Simulation summary

wurtzite ZnO in P63mc, S on O's site, charge +1, spin 1/2, about C1 symmetry, nucleus: O with 4 Zn at 1.96 to 1.98 Å, 3.24 Å from the atom with the most spin; DD-PBE0 on HSE06 geometries (remark: this charge is never the stable one; not fully relaxed; probably depends on the cell's size; sensitive to the k-mesh); ¹⁷O C_Q -1.04 MHz; atomic spin population (Voronoi partitioning) 0.031 electrons
quartz (SiO2) in No. 154, O interstitial neighboring Si-site Zr, charge -1, spin 1/2, about C1 symmetry, nucleus: O with 2 Si at 1.59 to 1.62 Å, 2.57 Å from the atom with the most spin; r2SCAN on HSE06 geometries; ¹⁷O C_Q -5.32 MHz; atomic spin population (Voronoi partitioning) 0.021 electrons
ferroelectric orthorhombic HfO2, Hf-site Ta neighboring Hf-site Si, charge -2, spin 1/2, about C1 symmetry, nucleus: O with 3 Hf at 2.09 to 2.25 Å and 1 Ta at 2.21 Å, 2.21 Å from the atom with the most spin; r2SCAN on HSE06 geometries (remark: the electron may be partly the host's own); ¹⁷O C_Q -1.76 MHz; atomic spin population (Voronoi partitioning) 0.036 electrons
monoclinic ZrO2, Zr-site Pd, charge +2, spin 1, about C1 symmetry, nucleus: O with 3 Zr at 2.06 to 2.14 Å, 4.75 Å from the atom with the most spin; DD-PBE0 on HSE06 geometries (remark: a lower, rearranged state exists; the sign means little, as η is near 1); ¹⁷O C_Q -0.63 MHz
tetragonal SrTiO3 in I4/mcm, Mn on Ti's site, charge 0, spin 3/2, about C1 symmetry, nucleus: O with 1 Mn at 1.88 Å, 1 Ti at 2.04 Å and 3 Sr at 2.65 to 2.78 Å, 1.88 Å from the atom with the most spin; r2SCAN on HSE06 geometries (remark: some of the distortion may be the host's own; its structure isn't quite that of the measured centre); ¹⁷O C_Q -4.65 MHz; atomic spin population (Voronoi partitioning) 0.042 electrons
α-Al2O3, O interstitial neighboring Al-site Si, charge 0, spin 1/2, about C1 symmetry, nucleus: O with 3 Al at 1.83 to 1.94 Å and 1 O at 1.89 Å, 1.89 Å from the atom with the most spin; r2SCAN on HSE06 geometries (remark: this charge is never the stable one); ¹⁷O C_Q -4.72 MHz; atomic spin population (Voronoi partitioning) 0.448 electrons
HfZrO4 in Pc, Fe on Hf's site, polar orthorhombic phase, Hf and Zr in alternate (001) planes, charge +1, spin 5/2, about C1 symmetry, nucleus: O with 1 Fe at 2.16 Å, 1 Hf at 2.29 Å and 1 Zr at 2.33 Å, 2.16 Å from the atom with the most spin; r2SCAN on HSE06 geometries (remark: a lower, rearranged state exists); ¹⁷O C_Q -12.4 MHz; atomic spin population (Voronoi partitioning) 0.879 electrons
cassiterite (SnO2), Sn-site Zn neighboring O-site N, charge -2, spin 1/2, about C2v symmetry, nucleus: O with 2 Sn at 1.98 to 2.00 Å and 1 Zn at 2.14 Å, 2.95 Å from the atom with the most spin, mean of 4 alike; HSE06 (remark: the sign means little, as η is near 1); ¹⁷O C_Q 5.85 MHz; EFG asymmetry parameter η 0.96
HfSiO4 in I41/amd, Ti on Hf's site next to a vacancy of O, charge -2, spin 1, about Cs symmetry, nucleus: O with 1 Si at 1.61 Å, 1 Hf at 2.17 Å and 1 Ti at 2.21 Å, 2.21 Å from the atom with the most spin, mean of 2 alike; r2SCAN on HSE06 geometries; ¹⁷O C_Q -2.75 MHz; atomic spin population (Voronoi partitioning) 0.023 electrons
cubic Y2O3 in Ia-3, Ge on Y's site next to Hf on Y's site, charge -1, spin 1/2, on the Y site with 6 O at a mean 2.28 Å and the Y site with 6 O at a mean 2.28 Å, about C1 symmetry, nucleus: O with 3 Y at 2.14 to 2.21 Å, 3.39 Å from the atom with the most spin; HSE06 (remark: the sign means little, as η is near 1); ¹⁷O C_Q 1.24 MHz; EFG asymmetry parameter η 0.93
monoclinic Ga2O3, O interstitial neighboring Ga-site Ti, charge 0, spin 1/2, on the Ga site with 6 O at a mean 2.00 Å, about C1 symmetry, nucleus: O with 3 Ga at 1.84 to 1.93 Å, 2.24 Å from the atom with the most spin; r2SCAN on HSE06 geometries (remark: this charge is never the stable one); ¹⁷O C_Q 4.77 MHz; atomic spin population (Voronoi partitioning) 0.106 electrons
argutite (GeO2), Ge-site Mn, charge -1, spin 2, about D2h symmetry, nucleus: O with 2 Ge at 1.85 to 1.87 Å and 1 Mn at 1.92 Å, 1.92 Å from the atom with the most spin, mean of 4 alike; r2SCAN on HSE06 geometries; ¹⁷O C_Q 7.04 MHz; atomic spin population (Voronoi partitioning) 0.023 electrons